Simulation summary

With GGA-PBEsol, we obtain for Hf0.5Zr0.5O2 (polar orthorhombic Pca2₁) doped with Ba on 3.12% of the cation sublattice and charge-balanced by vacancies on 1.56% of O sites ((001) film, -1% biaxial strain, Zr16Hf15BaO63 SQS cell, single domain, axis 1 = long axis, axis 3 ∥ P (fluorite reference)) (remark: not checked against measurements) an elastic constant C11 of 391 GPa, an elastic constant C22 of 355 GPa, an elastic constant C33 of 366 GPa, an elastic constant C23 of 125 GPa, an elastic constant C13 of 122 GPa and an elastic constant C12 of 160 GPa.

With r²SCAN, we obtain for wurtzite-type GaN with lutetium substituted on 33.3% of the cation sites ((0001) film, -3% biaxial strain, one Ga32Lu16N48 SQS, single-domain) (remark: not checked against measurements) an elastic constant C11 of 279 GPa, an elastic constant C12 of 148 GPa, an elastic constant C13 of 126 GPa, an elastic constant C33 of 283 GPa and an elastic constant C44 of 52 GPa.

Calculations on wurtzite AlN alloyed with Mg and Si at 25% and 25% of the cation sites, respectively (single-domain, fully relaxed Al24Mg12Si12N48 supercell, one special quasi-random structure) with LDA (remark: not checked against measurements) yield an elastic constant C11 of 350 GPa, an elastic constant C12 of 134 GPa, an elastic constant C13 of 110 GPa, an elastic constant C33 of 326 GPa and an elastic constant C44 of 105 GPa.

With r²SCAN+rVV10, we obtain for polar orthorhombic (Pca21) HfO2 ((001) film at -3% biaxial strain, single domain, axis 1 the long one and 3 along the polarization as counted from fluorite) (remark: not checked against measurements) an elastic constant C11 of 515 GPa, an elastic constant C22 of 429 GPa, an elastic constant C33 of 457 GPa, an elastic constant C23 of 170 GPa, an elastic constant C13 of 160 GPa and an elastic constant C12 of 234 GPa.

With LDA, we obtain for polar Pca2₁ HfO2 with cation-site fractions of 6.25% Y and 6.25% Ta ((001) film, -2% biaxial strain, Hf28Y2Ta2O64 SQS cell, single domain, axis 1 = long axis, axis 3 ∥ P (fluorite reference)) (remark: not checked against measurements) an elastic constant C11 of 481 GPa, an elastic constant C22 of 421 GPa, an elastic constant C33 of 430 GPa, an elastic constant C23 of 161 GPa, an elastic constant C13 of 161 GPa and an elastic constant C12 of 217 GPa.

Calculations on ZrO2 (Pca2₁) doped with Ge at 6.25% of the cation sublattice ((001) film, +1% biaxial strain, Zr30Ge2O64 SQS cell, single domain, axis 1 = long axis, axis 3 ∥ P (fluorite reference)) with LDA (remark: not checked against measurements) yield an elastic constant C11 of 305 GPa, an elastic constant C22 of 368 GPa, an elastic constant C33 of 365 GPa, an elastic constant C23 of 130 GPa, an elastic constant C13 of 105 GPa and an elastic constant C12 of 113 GPa.

With r²SCAN, we obtain for wurtzite GaN alloyed with Ca and Hf at 8.33% and 8.33% of the cation sites, respectively ((0001) film, +2% biaxial strain, one Ga40Ca4Hf4N48 SQS, single-domain) (remark: not checked against measurements) an elastic constant C11 of 271 GPa, an elastic constant C12 of 107 GPa, an elastic constant C13 of 97 GPa, an elastic constant C33 of 264 GPa and an elastic constant C44 of 86 GPa.

With GGA-PBEsol, we obtain for Hf0.5Zr0.5O2 (Pca2₁) doped with Ge at 3.12% of the cation sublattice (stress-free, one Zr16Hf15GeO64 SQS, monodomain, 1 = long axis, 3 = polarization direction with fluorite as the nonpolar reference) (remark: not checked against measurements) an elastic constant C11 of 351 GPa, an elastic constant C22 of 379 GPa, an elastic constant C33 of 376 GPa, an elastic constant C23 of 129 GPa, an elastic constant C13 of 108 GPa and an elastic constant C12 of 137 GPa.